First-principles data

When rhombohedral Cd₃MgS₃Se (space group R3m) is calculated with r2SCAN (remark: without LO-TO splitting), the highest phonon wavenumber at q = 0 (without LO–TO splitting) is 327 1/cm. We ran r2SCAN on CsCaP (space group P4/nmm) (-0.5% biaxial strain in the (001) plane) and found that its unit cell dimension a is 5.057 Å, its lattice parameter c is 8.136 Å, its density ρ is 3.255 g/cm^3, its mean distance to the closest neighbouring atom is 3.157 Å, its shortest bond length from P to its first coordination sphere is 2.895 Å and its d_max from P to its first coordination shell is 2.895 Å.